DFT results

crystal & space group & system & method & remark & ΔE_sub [eV] \\
\hline
SiGe & R3m & Bi substituting for Ge (site 3 of 5), 1 in 20 & r²SCAN & doubtful: it includes the strain energy of another functional's geometry & 1.85 \\
MoRe₃S₄Te₄ & No. 160 & Al on the Mo site, 1 in every 4 substituted & PBEsol & - & 1.44 \\
AlGa3P4 & P-43m & Cd substituting for Al, 1 in 4 & r²SCAN & doubtful: it includes the strain energy of another functional's geometry & 2.14 \\
hexagonal vanadium diboride & - & O on the B site, 1 in every 16 substituted & PBEsol & - & 2.16 \\